Relaxed structures from a DFT study of interstitial Zn at the Ga core of the Frank partial of vacancy type in GaAs (F-43m)

They can include metastable forms and reference structures, such as a clean host or a free molecule. Learned potentials proposed many of the starting structures, and made any amorphous part.

The defect in the dipole's cell (As308Ga308Zn, charge -1, net moment 1 μB), relaxed in r2SCAN:
617
Lattice="21.3215 -21.2769 -1.8854 20.0624 21.2769 1.9412 0 0 16.0337" pbc="T T T"
As 23.967 -11.863 0.048
Ga 26.286 -11.025 0.025
As 26.289 -8.566 0.028
Ga 21.706 -7.734 0.049
Ga 28.534 -7.579 -0.003
As 33.091 -7.517 0.015
Ga 7.858 -6.628 0.043
Ga 35.3 -6.311 0.002
As 21.712 -5.291 0.049
As 28.485 -5.163 -0.004
Ga 24.012 -4.515 0.028
As 7.908 -4.159 0.031
As 35.321 -3.803 -0.019
Ga 10.271 -3.605 -0.032
Ga 3.346 -2.95 0.029
Ga 37.633 -2.866 0.044
As 24.147 -2.085 0.02
Ga 26.446 -1.226 -0.05
As 3.49 -0.465 0.041
As 37.705 -0.355 0.048
As 19.1 -18.328 0.09
Ga 21.486 -17.57 0.092
As 21.581 -15.105 0.071
Ga 23.937 -14.327 0.058
Ga 16.962 -14.056 0.076
As 17.009 -11.598 0.069
Ga 19.355 -10.923 0.063
Ga 12.425 -10.38 0.077
As 19.383 -8.476 0.061
As 12.441 -7.928 0.089
Ga 14.811 -7.374 0.058
As 14.845 -4.945 0.06
Ga 17.192 -4.32 0.067
Ga 30.563 -3.894 0.061
As 17.252 -1.904 0.092
Ga 19.571 -1.172 0.073
Ga 12.699 -0.589 0.095
Ga 14.961 2.112 0.217
Ga 30.003 -1.655 0.769
As 12.604 1.74 0.871
Ga 9.473 7.562 1.783
As 7.355 6.185 1.937
As 14.096 7.64 1.92
As 9.531 10.014 1.874
As 16.309 11.012 1.947
Ga 11.701 11.292 1.893
Ga 27.45 -14.293 2.033
As 27.456 -11.797 2.038
Ga 29.666 -10.653 2.012
As 29.708 -8.209 2.03
Ga 25.146 -7.755 2.037
Ga 31.873 -6.982 2.041
As 25.131 -5.306 2.037
As 31.821 -4.562 2.046
Ga 27.388 -4.385 2.017
As 4.498 -3.828 2.031
Zn 34.087 -3.665 2.002
Ga 6.886 -3.156 2.033
As 27.64 -1.953 2.017
Ga 23.041 -1.251 2.045
As 7.166 -0.644 2.022
As 34.065 -0.063 2.017
Ga 4.806 0.324 2.019
As 23.001 1.179 2.044
Ga 31.933 1.275 2.025
Ga 25.313 1.945 2.032
As 4.963 2.825 2.009
Ga 7.371 3.612 2.016
As 32.174 3.693 2.029
Ga 34.575 4.106 2.026
As 25.312 4.357 2.024
As 18.543 4.521 2.043
Ga 27.656 4.935 2.021
Ga 20.831 5.303 2.026
As 34.671 6.583 2.012
As 27.723 7.371 2.006
As 20.847 7.743 1.992
Ga 30.096 7.894 2.009
Ga 23.162 8.481 1.997
Ga 16.34 8.572 1.961
As 30.118 10.348 2
As 23.185 10.926 1.982
Ga 25.523 11.611 1.989
Ga 18.61 11.865 1.962
As 25.557 14.06 1.977
As 18.632 14.322 1.953
Ga 20.97 15.108 1.964
As 21.039 17.569 1.956
As 22.673 -18.401 2.101
Ga 17.953 -17.45 2.098
As 25.11 -15.145 2.066
As 18.071 -14.976 2.081
Ga 20.43 -14.255 2.077
As 20.481 -11.794 2.067
As 13.546 -11.303 2.072
Ga 22.816 -11.03 2.055
Ga 15.9 -10.691 2.075
As 22.838 -8.574 2.052
As 15.923 -8.243 2.074
As 8.952 -7.55 2.055
Ga 18.272 -7.606 2.067
Ga 11.301 -6.947 2.064
As 18.299 -5.172 2.071
As 11.318 -4.465 2.069
Ga 20.615 -4.441 2.058
Ga 13.728 -4.105 2.066
As 20.718 -2.008 2.061
As 13.705 -1.712 2.074
Ga 16.085 -1.074 2.08
Ga 38.942 0.462 2.051
As 16.262 1.315 2.092
Ga 18.531 2.092 2.061
Ga 13.998 5.249 2.126
As 11.572 4.738 2.532
Ga 29.977 -1.653 3.449
As 12.747 1.5 3.386
Ga 32.73 -1.78 3.475
As 10.849 6.873 3.66
Ga 12.901 8.261 3.904
As 12.893 10.688 3.921
Ga 15.13 11.757 3.949
As 15.144 14.232 3.935
As 17.498 17.6 3.944
As 19.962 20.883 3.946
Ga 26.27 -11.031 4.046
As 26.271 -8.572 4.048
As 12.443 -7.917 4.045
Ga 28.501 -7.563 4.034
Ga 30.531 -3.946 4.041
Ga 3.346 -2.953 4.027
Ga 19.57 -1.165 4.048
As 3.495 -0.469 3.999
As 37.69 -0.34 4.047
Ga 1.155 0.402 3.994
As 30.576 0.62 4.007
Ga 35.365 0.624 4.015
Ga 21.873 2.017 4.048
Ga 15.046 2.107 4.027
As 8.551 2.619 4.044
Ga 3.741 3.656 3.994
As 21.921 4.453 4.036
Ga 24.23 5.189 4.043
Ga 17.437 5.341 4.044
As 31.203 7.003 4.034
Ga 33.575 7.517 4.023
As 24.273 7.623 4.002
As 17.442 7.772 3.985
Ga 26.61 8.283 3.991
Ga 19.736 8.586 3.997
As 26.637 10.719 3.988
As 19.747 11.035 3.974
Ga 29.008 11.268 4.002
Ga 22.072 11.8 3.982
As 22.115 14.257 3.971
Ga 24.467 14.976 3.982
Ga 17.456 15.127 3.955
Ga 19.863 18.404 3.954
As 19.105 -18.332 4.102
Ga 21.49 -17.575 4.107
As 21.578 -15.11 4.085
Ga 23.933 -14.334 4.075
Ga 16.945 -14.082 4.084
As 23.956 -11.87 4.063
As 17 -11.619 4.076
Ga 19.347 -10.933 4.072
Ga 12.43 -10.37 4.062
As 19.381 -8.484 4.069
Ga 21.705 -7.739 4.06
As 33.092 -7.54 4.06
Ga 14.809 -7.355 4.085
Ga 7.85 -6.623 4.059
Ga 35.291 -6.32 4.084
As 21.716 -5.295 4.061
As 28.434 -5.161 4.061
As 14.836 -4.92 4.093
Ga 24.018 -4.517 4.056
Ga 17.188 -4.316 4.075
As 7.893 -4.151 4.062
As 35.314 -3.794 4.083
Ga 37.633 -2.849 4.06
As 24.156 -2.087 4.063
As 17.252 -1.9 4.062
Ga 26.46 -1.232 4.103
Ga 12.704 -0.783 4.132
Ga 8.24 0.12 4.146
As 26.403 1.151 4.055
As 19.57 1.265 4.089
As 35.635 3.133 4.051
As 28.74 4.134 4.052
As 15.175 4.498 4.087
Ga 31.116 4.559 4.071
Ga 10.261 -3.63 4.175
Ga 11.028 3.091 4.249
As 10.346 -1.212 4.813
Ga 28.602 1.841 4.821
Ga 9.558 7.321 5.785
As 9.594 9.861 5.829
As 7.343 6.148 5.9
As 13.997 7.509 5.939
Ga 11.702 11.262 5.942
Ga 27.489 -14.307 6.046
As 27.482 -11.802 6.036
Ga 29.711 -10.671 5.952
As 29.761 -8.196 6.002
Ga 31.886 -6.816 6.032
As 31.869 -4.304 6.049
As 4.463 -3.842 6.04
Ga 34.057 -2.983 6.04
As 34.135 -0.317 6.028
Ga 4.658 0.345 6.029
Ga 38.948 0.459 6.048
Ga 31.94 0.91 6.045
As 4.946 2.826 5.998
As 32.16 3.454 6.037
Ga 7.371 3.604 6.016
As 25.343 4.341 6.034
Ga 27.669 5.069 6.033
Ga 20.814 5.292 6.04
As 34.646 6.552 6.034
As 27.707 7.469 6.018
As 20.859 7.735 5.997
Ga 30.096 7.919 6.032
Ga 16.252 8.504 5.979
Ga 23.17 8.483 6.003
As 30.124 10.367 6.015
As 23.186 10.926 5.988
As 16.284 10.966 5.96
Ga 25.528 11.593 5.997
Ga 18.588 11.841 5.974
As 25.556 14.047 5.989
As 18.623 14.305 5.961
Ga 20.963 15.1 5.97
As 21.037 17.564 5.96
As 22.687 -18.4 6.114
Ga 17.93 -17.479 6.102
As 25.132 -15.143 6.075
As 18.054 -14.999 6.09
Ga 20.413 -14.268 6.086
As 20.47 -11.806 6.077
As 13.527 -11.295 6.081
Ga 22.805 -11.036 6.067
Ga 15.89 -10.716 6.08
As 22.83 -8.581 6.066
As 15.918 -8.272 6.076
Ga 25.137 -7.757 6.057
As 8.964 -7.555 6.062
Ga 18.263 -7.618 6.074
Ga 11.35 -7.076 6.076
As 25.125 -5.312 6.069
As 18.286 -5.186 6.075
As 11.403 -4.65 6.082
Ga 20.601 -4.453 6.064
Ga 27.374 -4.37 6.095
Ga 13.74 -4.001 6.098
Ga 6.828 -3.156 6.062
As 20.66 -2.021 6.062
As 27.685 -1.962 6.139
As 13.852 -1.559 6.138
Ga 22.977 -1.261 6.05
Ga 16.203 -1.031 6.08
As 6.918 -0.628 6.083
As 22.948 1.169 6.052
As 16.061 1.369 6.132
Ga 25.232 1.908 6.054
Ga 18.395 2.107 6.077
Ga 34.527 4.071 6.05
As 18.514 4.533 6.068
Ga 13.902 5.064 6.073
As 12.107 3.424 6.385
As 10.378 -1.175 7.339
Ga 28.599 1.816 7.296
As 10.702 6.85 7.842
Ga 12.838 8.17 7.944
As 12.887 10.623 7.95
Ga 26.283 -11.034 8.046
Ga 28.538 -7.616 8.03
As 33.07 -7.472 8.048
As 7.909 -4.156 8.047
Ga 10.272 -3.603 7.983
Ga 3.348 -2.95 8.046
Ga 29.524 -1.703 7.961
Ga 8.328 0.216 7.962
Ga 1.152 0.404 8.032
As 30.533 0.494 8.03
As 26.386 1.119 8.046
As 19.57 1.259 8.05
As 8.581 2.825 8.044
As 35.612 3.061 8.042
Ga 3.763 3.658 8.004
As 28.729 4.121 8.019
As 21.925 4.453 8.039
Ga 31.117 4.49 8.031
Ga 24.229 5.193 8.018
As 31.201 6.954 8.025
Ga 33.559 7.518 8.031
As 24.268 7.625 8.014
As 17.451 7.772 7.98
Ga 26.606 8.281 8.037
Ga 19.743 8.582 7.991
As 26.633 10.715 8.014
As 19.748 11.03 7.979
Ga 29.001 11.268 8.016
Ga 15.119 11.723 7.966
Ga 22.07 11.796 7.989
As 15.157 14.203 7.97
As 22.106 14.251 7.978
Ga 24.453 14.965 7.986
Ga 17.463 15.126 7.963
As 17.505 17.603 7.953
Ga 19.874 18.406 7.966
As 19.986 20.885 7.954
As 19.099 -18.337 8.108
Ga 21.485 -17.574 8.11
As 21.577 -15.11 8.088
Ga 23.934 -14.331 8.076
Ga 16.934 -14.094 8.094
As 23.964 -11.869 8.066
As 16.991 -11.629 8.087
Ga 19.337 -10.943 8.081
Ga 12.418 -10.385 8.095
As 26.287 -8.579 8.051
As 19.369 -8.495 8.079
As 12.436 -7.932 8.106
Ga 21.69 -7.75 8.071
Ga 14.806 -7.38 8.075
Ga 7.857 -6.623 8.059
Ga 35.271 -6.274 8.065
As 21.69 -5.309 8.074
As 28.519 -5.215 8.051
As 14.839 -4.95 8.075
Ga 23.986 -4.533 8.07
Ga 17.185 -4.323 8.08
Ga 30.556 -3.867 8.065
As 35.275 -3.742 8.064
Ga 37.631 -2.849 8.066
As 24.046 -2.103 8.078
As 17.235 -1.907 8.098
Ga 26.322 -1.279 8.056
Ga 19.547 -1.171 8.073
Ga 12.701 -0.589 8.108
As 3.49 -0.465 8.058
As 37.706 -0.349 8.061
Ga 35.354 0.524 8.065
Ga 21.869 2.017 8.055
As 15.116 4.514 8.118
Ga 17.393 5.343 8.078
Ga 14.961 2.113 8.232
Ga 10.73 4.351 8.16
As 12.604 1.74 8.886
Ga 9.473 7.566 9.8
As 14.101 7.635 9.948
As 9.531 10.022 9.887
Ga 11.689 11.319 9.928
Ga 27.455 -14.285 10.05
Ga 29.688 -10.628 10.03
As 29.764 -8.172 10.047
Ga 27.416 -4.366 10.044
As 4.502 -3.827 10.047
Ga 6.889 -3.155 10.05
As 27.731 -1.941 10.046
As 7.167 -0.643 10.039
Ga 4.806 0.325 10.036
As 4.965 2.825 10.026
As 32.146 3.469 10.044
Ga 7.372 3.613 10.033
Ga 34.528 4.036 10.045
As 25.299 4.36 10.042
Ga 27.645 4.928 10.044
Ga 20.83 5.302 10.042
As 7.356 6.187 9.954
As 34.639 6.527 10.031
As 27.719 7.365 10.025
As 20.847 7.742 10.008
Ga 30.095 7.876 10.029
Ga 23.159 8.484 10.013
Ga 16.345 8.566 9.983
As 30.115 10.335 10.017
As 23.185 10.928 9.997
As 16.316 11.005 9.974
Ga 25.522 11.613 10.006
Ga 18.614 11.863 9.981
As 25.557 14.061 9.993
As 18.637 14.321 9.971
Ga 20.974 15.107 9.982
As 21.042 17.568 9.975
As 22.675 -18.401 10.117
Ga 17.928 -17.485 10.111
As 25.114 -15.142 10.082
As 18.055 -15.004 10.097
Ga 20.417 -14.27 10.094
As 20.474 -11.807 10.084
As 27.471 -11.786 10.055
As 13.535 -11.319 10.085
Ga 22.81 -11.037 10.072
Ga 15.889 -10.706 10.089
As 22.837 -8.58 10.069
As 15.911 -8.257 10.09
Ga 25.147 -7.753 10.056
Ga 18.259 -7.617 10.083
As 8.95 -7.549 10.069
Ga 11.299 -6.947 10.08
Ga 31.898 -6.793 10.057
As 25.151 -5.305 10.058
As 18.278 -5.183 10.087
As 11.316 -4.465 10.085
Ga 20.59 -4.45 10.076
As 31.894 -4.288 10.059
Ga 13.726 -4.106 10.082
Ga 34.054 -2.948 10.06
As 20.642 -2.014 10.077
As 13.702 -1.713 10.09
Ga 22.934 -1.241 10.062
Ga 16.081 -1.076 10.095
As 34.061 -0.311 10.055
Ga 38.944 0.458 10.066
Ga 31.857 0.974 10.055
As 22.987 1.186 10.062
As 16.261 1.313 10.107
Ga 25.306 1.951 10.053
Ga 18.529 2.089 10.077
As 18.543 4.518 10.057
Ga 14.001 5.245 10.149
As 11.572 4.741 10.553
As 12.747 1.5 11.401
As 10.848 6.879 11.677
Ga 12.9 8.269 11.922
As 12.891 10.7 11.942
Ga 28.516 -7.582 12.038
As 28.511 -5.191 12.042
Ga 3.35 -2.953 12.042
As 24.047 -2.104 12.042
Ga 26.325 -1.284 12.049
As 3.496 -0.469 12.015
Ga 1.156 0.402 12.011
Ga 15.047 2.1 12.045
Ga 3.743 3.658 12.011
As 31.2 6.944 12.035
Ga 33.561 7.498 12.033
As 24.269 7.627 12.018
As 17.45 7.762 12.002
Ga 26.608 8.282 12.006
Ga 19.74 8.583 12.015
As 26.636 10.718 12.003
As 19.752 11.032 11.99
Ga 29.006 11.27 12.013
Ga 15.131 11.76 11.967
Ga 22.076 11.799 12
As 15.147 14.239 11.956
As 22.119 14.256 11.987
Ga 24.47 14.976 11.999
Ga 17.462 15.129 11.97
As 17.497 17.6 11.961
Ga 19.865 18.402 11.971
As 19.963 20.881 11.963
As 19.104 -18.336 12.118
Ga 21.489 -17.576 12.121
As 21.577 -15.112 12.1
Ga 23.933 -14.334 12.089
Ga 16.94 -14.089 12.098
As 23.958 -11.87 12.078
As 16.996 -11.626 12.09
Ga 26.272 -11.032 12.059
Ga 19.342 -10.94 12.087
Ga 12.428 -10.372 12.074
As 26.28 -8.575 12.06
As 19.372 -8.492 12.084
As 12.44 -7.919 12.06
Ga 21.695 -7.749 12.073
As 33.072 -7.476 12.065
Ga 14.805 -7.357 12.1
Ga 7.851 -6.623 12.075
Ga 35.274 -6.274 12.07
As 21.696 -5.308 12.072
As 14.829 -4.922 12.11
Ga 23.994 -4.533 12.053
Ga 17.181 -4.319 12.094
As 7.894 -4.151 12.079
Ga 30.56 -3.859 12.052
As 35.278 -3.742 12.058
Ga 37.633 -2.851 12.078
As 17.233 -1.902 12.087
Ga 29.523 -1.7 12.141
Ga 19.544 -1.163 12.079
As 37.705 -0.35 12.069
As 30.542 0.489 12.083
Ga 35.35 0.513 12.054
As 26.393 1.115 12.055
As 19.564 1.266 12.109
Ga 21.865 2.021 12.067
As 8.551 2.62 12.061
As 35.609 3.054 12.05
As 28.73 4.107 12.065
As 15.18 4.489 12.105
As 21.917 4.456 12.055
Ga 31.117 4.478 12.061
Ga 24.224 5.195 12.06
Ga 17.441 5.332 12.062
Ga 10.262 -3.629 12.193
Ga 12.706 -0.783 12.151
Ga 8.242 0.12 12.164
Ga 11.028 3.091 12.267
As 10.348 -1.212 12.833
Ga 28.606 1.808 12.818
Ga 9.557 7.328 13.802
As 7.344 6.151 13.917
As 14.001 7.502 13.948
As 9.596 9.874 13.851
Ga 11.687 11.304 13.944
Ga 29.714 -10.664 13.978
As 29.769 -8.188 14.021
Ga 27.384 -4.367 14.016
As 27.687 -1.959 13.963
Ga 4.659 0.346 14.046
Ga 25.236 1.908 14.044
As 4.947 2.828 14.015
Ga 7.371 3.606 14.033
Ga 34.521 4.056 14.043
As 25.343 4.342 14.043
Ga 27.672 5.061 14.045
As 34.642 6.541 14.038
As 27.707 7.463 14.029
As 20.86 7.735 14.017
Ga 30.096 7.915 14.021
Ga 16.256 8.495 13.99
Ga 23.171 8.483 14.022
As 30.122 10.364 14.018
As 23.187 10.926 14.007
As 16.293 10.954 13.965
Ga 25.529 11.593 14.014
Ga 18.594 11.839 13.988
As 25.557 14.047 14.007
As 18.629 14.303 13.974
Ga 20.967 15.098 13.985
As 21.042 17.562 13.974
As 22.686 -18.399 14.13
Ga 17.944 -17.457 14.115
As 25.132 -15.141 14.091
As 18.065 -14.98 14.106
Ga 20.422 -14.258 14.101
Ga 27.489 -14.304 14.064
As 20.477 -11.797 14.092
As 27.484 -11.798 14.051
As 13.534 -11.285 14.092
Ga 22.81 -11.031 14.082
Ga 15.896 -10.707 14.094
As 22.834 -8.576 14.077
As 15.921 -8.266 14.091
Ga 25.141 -7.753 14.061
As 8.965 -7.557 14.077
Ga 18.266 -7.614 14.09
Ga 11.35 -7.077 14.093
Ga 31.891 -6.789 14.069
As 25.133 -5.309 14.055
As 18.287 -5.182 14.092
As 11.403 -4.65 14.1
Ga 20.601 -4.451 14.079
As 31.875 -4.272 14.075
Ga 13.739 -4.002 14.118
As 4.463 -3.842 14.057
Ga 6.829 -3.157 14.08
Ga 34.067 -2.981 14.071
As 20.657 -2.019 14.085
Ga 22.972 -1.259 14.069
Ga 16.203 -1.033 14.111
As 6.918 -0.628 14.099
As 34.134 -0.338 14.071
Ga 38.953 0.455 14.078
Ga 31.944 0.874 14.083
As 22.951 1.17 14.066
Ga 18.396 2.106 14.099
As 32.155 3.431 14.058
As 18.516 4.53 14.089
Ga 13.903 5.057 14.087
Ga 20.815 5.292 14.061
As 13.851 -1.559 14.161
As 16.062 1.367 14.153
As 12.108 3.419 14.401
Ga 28.623 1.819 15.295
As 10.377 -1.176 15.359
As 10.702 6.85 15.856
Ga 12.837 8.172 15.943
As 12.886 10.625 15.936
As 15.162 14.193 15.936
Ga 8.327 0.215 15.979
Ga 35.382 0.588 16.04
As 26.406 1.156 16.044
As 35.63 3.11 16.043
Ga 3.763 3.659 16.021
As 28.741 4.127 16.03
Ga 31.117 4.554 16.014
Ga 24.235 5.188 16.034
As 31.202 6.999 16.023
Ga 33.569 7.529 16.037
As 24.271 7.621 16.031
As 17.451 7.772 15.997
Ga 26.609 8.279 16.05
Ga 19.743 8.583 16.009
As 26.634 10.714 16.029
As 19.748 11.031 15.996
Ga 29.003 11.265 16.026
Ga 15.122 11.718 15.957
Ga 22.071 11.795 16.007
As 22.106 14.251 15.996
Ga 24.454 14.965 16.004
Ga 17.464 15.123 15.973
As 17.511 17.599 15.964
Ga 19.877 18.404 15.974
As 19.99 20.884 15.971
Ga 1.153 0.404 16.05
As 30.585 0.582 16.118
As 19.577 1.259 16.071
Ga 21.877 2.014 16.073
As 8.58 2.825 16.06
As 15.116 4.514 16.133
As 21.929 4.45 16.059
Ga 17.393 5.343 16.096
Ga 10.73 4.349 16.173
